DFT results

Task: estimate the DFT (r2SCAN) result for La4Ni3Pt (space group No. 25).
Answer: number of electrons in occupied 5d states per Pt atom 8.9 and occupied Pt 5d band center relative to the Fermi level -3.64 eV

Q: What does DFT (r2SCAN) give for Sc2AgS (space group No. 63)?
A: The number of electrons in occupied 3d states per Sc atom is 1.9, the occupied Sc 3d band center relative to the Fermi level is -2.48 eV, the number of electrons in occupied 4d states per Ag atom is 9.7, the occupied Ag 4d band center relative to the Fermi level is -5.64 eV, the number of electrons in occupied 3p states per S atom is 4.8 and the occupied S 3p band center relative to the Fermi level is -5.38 eV.

Q: What does DFT (r2SCAN) give for HfNiRhZn (space group No. 119)?
A: The number of electrons in occupied 5d states per Hf atom is 3.2, the occupied Hf 5d band center relative to the Fermi level is -3.01 eV, the number of electrons in occupied 3d states per Ni atom is 8.9, the occupied Ni 3d band center relative to the Fermi level is -2.13 eV, the number of electrons in occupied 4d states per Rh atom is 8.4 and the occupied Rh 4d band center relative to the Fermi level is -2.99 eV.

Q: What does DFT (r2SCAN) give for h-LiBH4?
A: The number of electrons in occupied 2p states per B atom is 2.9, the B 2p-band center vs. VBM (occupied states) is -0.84 eV, the number of electrons in occupied 1s states per H atom is 1.0 and the H 1s-band center vs. VBM (occupied states) is -2.16 eV.

Q: What does DFT (r2SCAN) give for Rb2KIrO6 (space group Fm-3m)?
A: The number of electrons in occupied 4p states per Rb atom is 6.0, the Rb 4p-band center vs. VBM (occupied states) is -9.11 eV, the number of electrons in occupied 3p states per K atom is 5.9, the K 3p-band center vs. VBM (occupied states) is -11.08 eV, the number of electrons in occupied 5d states per Ir atom is 5.4 and the Ir 5d-band center vs. VBM (occupied states) is -6.18 eV.

Task: estimate the DFT (r2SCAN) result for Sr2Pd5Zn4 (space group No. 69).
Answer: number of electrons in occupied 4d states per Pd atom 9.6, occupied Pd 4d band center relative to the Fermi level -2.94 eV, number of electrons in occupied 3d states per Zn atom 10 and occupied Zn 3d band center relative to the Fermi level -7.31 eV

Q: What does DFT (r2SCAN) give for Rb3NpO4(OH)2·H2O (space group No. 14)?
A: The number of electrons in occupied 4p states per Rb atom is 6.0, the Rb 4p-band center vs. VBM (occupied states) is -9.13 eV, the number of electrons in occupied 6d states per Np atom is 1.8, the Np 6d-band center vs. VBM (occupied states) is -3.04 eV, the number of electrons in occupied 5f states per Np atom is 3.6 and the Np 5f-band center vs. VBM (occupied states) is -1.67 eV.

Task: estimate the DFT (r2SCAN) result for Ni7As (space group Fm-3m).
Answer: number of electrons in occupied 3d states per Ni atom 8.8, occupied Ni 3d band center relative to the Fermi level -2.27 eV, number of electrons in occupied 4s states per As atom 1.7, occupied As 4s band center relative to the Fermi level -12.80 eV, number of electrons in occupied 4p states per As atom 3.7 and occupied As 4p band center relative to the Fermi level -6.07 eV

Task: estimate the DFT (r2SCAN) result for Ba2Au6ZnGa (space group No. 166).
Answer: number of electrons in occupied 4s states per Ga atom 1.4, occupied Ga 4s band center relative to the Fermi level -7.33 eV, number of electrons in occupied 4p states per Ga atom 2.9 and occupied Ga 4p band center relative to the Fermi level -3.48 eV

Task: estimate the r2SCAN+rVV10 result for Ba3Ag4As4 (space group No. 71).
Answer: number of electrons in occupied 5p states per Ba atom 6.0, occupied Ba 5p band center relative to the Fermi level -13.57 eV, number of electrons in occupied 4d states per Ag atom 9.9, occupied Ag 4d band center relative to the Fermi level -4.74 eV, number of electrons in occupied 4s states per As atom 1.8 and occupied As 4s band center relative to the Fermi level -10.60 eV

Q: What does DFT (r2SCAN) give for Ag3AsS4 (space group No. 121)?
A: The number of electrons in occupied 4d states per Ag atom is 9.8, the Ag 4d-band center vs. VBM (occupied states) is -3.18 eV, the number of electrons in occupied 4s states per As atom is 1.4, the As 4s-band center vs. VBM (occupied states) is -13.27 eV, the number of electrons in occupied 4p states per As atom is 2.7 and the number of electrons in occupied 3p states per S atom is 4.7.

Q: What does r2SCAN+rVV10 give for K6EuI8 (space group Fm-3m)?
A: The number of electrons in occupied 3p states per K atom is 6.0, the K 3p-band center vs. VBM (occupied states) is -15.22 eV, the number of electrons in occupied 5d states per Eu atom is 1.3, the number of electrons in occupied 4f states per Eu atom is 7.0, the Eu 4f-band center vs. VBM (occupied states) is -0.02 eV and the number of electrons in occupied 5p states per I atom is 5.6.